Simulation summary

[LAK] Al3In2As3Sb2 in Cm, No. 8 (remark: doubtful: it includes the strain energy of another functional's geometry): mixing enthalpy with respect to Cm In5As3Sb2 and Cm Al5As3Sb2 = 12.35 meV per atom